First-principles data

formula  symmetry  system  functional  result
tetragonal TaZn6Al  P4/mmm, #123  -  LDA  volume 14.1 Å³/atom
orthorhombic Ag4Zn  Immm, #71  -  BEEF-vdW  formation energy -0.01 eV/atom
monoclinic CaHfGeO5  C2/c, #15  +3% equibiaxial strain in (001)  r2SCAN  lattice constant a 7.034 Å; lattice constant b 9.377 Å; lattice constant c 7.395 Å; density 5.596 g/cm³; mean distance to the nearest neighbour 1.888 Å; shortest distance from Ca to its first shell of neighbours 2.259 Å
monoclinic InGa  P21/m, #11  -  BEEF-vdW  computed band gap 0.00 eV